Calculated properties

We ran DFT-r2SCAN on Co segregated to the coincidence interface between Ir(111) and TiN(001) (solute on the most open Ir site, one per 1.02 nm², 16:11 cell match, 4.3° rotation, TiN strain 3.6% and 0.3%) (remark: not checked against measurements; an idealized interface, with no sites tried inside the TiN) and found that its segregation energy from substitutional solution in bulk iridium (negative when the solute is bound) is 0.02 eV.

We ran ωB97X-D3(BJ) on gaseous Hf(OMe)4(py)⁻ (doublet, anion of: tetramethoxo(pyridine)hafnium) and found that its Hirshfeld charge of the hafnium atom is 0.82 e, its lowest Hirshfeld group charge among the methoxy ligands is -0.34 e, its most positive Hirshfeld fragment charge of a methoxo (OCH₃) ligand is -0.32 e, its summed Hirshfeld atomic charges of the pyridine ligand is -0.54 e, its Hirshfeld ρs(Hf) is 0.04 and its integrated Hirshfeld spin density on each methoxo ligand is 0.

When an H atom (neighbours Zn at 1.76 Å (which has 3 O), In at 1.84 Å (4 O); nearest O at 2.79 and 2.80 Å) at an O vacancy holding one H (charge +1; as H on metal; the missing O was bonded to 2 In and 2 Zn; nearest metals Zn at 1.8 Å, In at 2.0 Å, In at 2.5 Å, Zn at 2.7 Å and In at 3.5 Å) in In-Ga-Zn oxide (amorphous, 2:1:3 metal atomic ratio) is calculated with DFT-r2SCAN (remark: such values missed their lab check, which had only other elements; a learned potential made the glass), the ²H quadrupolar coupling constant (C_Q) is 0.074 MHz and the η (EFG) is 0.01.

We ran HSE06 on r²SCAN geometries on an O atom (bonded to 3 In and 1 Ga; 3.20 Å from the defect) at an O vacancy holding one H (charge +1; as H on metal; the missing O was bonded to 1 In and 2 Ga; nearest metals Ga at 1.6 Å, In at 2.2 Å, Ga at 2.8 Å, In at 3.4 Å and Ga at 3.6 Å) in indium gallium oxide (amorphous, 1 In per 1 Ga) (remark: such values missed their lab check; a learned potential made the glass; includes a lasting rearrangement of the glass) and found that its ¹⁷O quadrupole coupling constant (C_Q) is -2.55 MHz.

When gaseous Si(tBu)F2 (name: (tert-butyl)difluorosilicon) is calculated with binary-encounter-Bethe (BEB) theory on G0W0 levels//ωB97X-D3(BJ) (remark: this method missed its lab check), the peak electron-impact total ionization cross section (TICS) is 16.2 Å².

When the point defect Y_Zr in zircon-type ZrSiO4 (charge 0, spin 1/2, about C1 symmetry, nucleus: Si with 4 O at 1.61 to 1.66 Å, 2.93 Å from the atom with the most spin) is calculated with PBEsol on HSE06 geometries (remark: the defect's images may have set the spin's place), the net spin within the atom's Voronoi cell is -0.002 electrons.

When the reaction TiF4* → TiF3* + F* on Al-terminated Al3Ti(110) precovered with 3.6 CH3CH(CH2)CH3 per nm² (1.4 nm² cell) is calculated with harmonic transition-state theory on RPBE//rev-vdW-DF2 (remark: the saddle has no imaginary mode on a rigid slab; the layer rearranges into a higher form than its reference, and a lower one may exist; may be too fast, as any rise to the separated fragments isn't counted), the decadic logarithm of the reactive sticking coefficient at 300 °C in the absence of blocking by the layer is -15.9.

When Ho-substituted polar orthorhombic Hf0.5Zr0.5O2 with Ho on 6.25% of cation sites and 1.56% of the O sites vacant to compensate it (no applied stress, one quasirandom Hf15Zr15Ho2O63 supercell, single-domain homogeneous reversal by way of the T phase (P4_2/nmc)) is calculated with r²SCAN+rVV10 (remark: 4f levels left out), the volume per cation at the transition state is 33.82 Å3 and the theoretical band gap Eg (at the transition state) is 4.19 eV.